{"compound": "D024 TiPt3", "space_group": "P63/mmc", "system": "(0001) surface, 6.7 Å film", "method": "DFT-HSE06", "DOS near EF (about ±0.2 eV) [states/eV per atom]": 0.544}
{"compound": "Rb3Li2I5", "space_group": "Immm", "system": "Cl substituting for I (4-fold site), 1 in 25", "method": "HISS", "computed max. energy gap near EF [eV]": 4.893, "computed highest occupied to lowest unoccupied eigenvalue gap [eV]": 4.893}
{"compound": "(110)-oriented AlZnIr₂ surface", "space_group": "#225", "system": "12.7 Å slab", "method": "DFT-r2SCAN", "surface energy γ [J/m²]": 2.33}
{"compound": "ordered Hg₀.₂Zn₀.₈S", "space_group": "#82", "system": "neutral H interstitial defect, supercell of 30 atoms", "method": "TM", "total spin moment ms of the cell [μB]": 0.926, "maximum local spin moment [μB]": 0.212}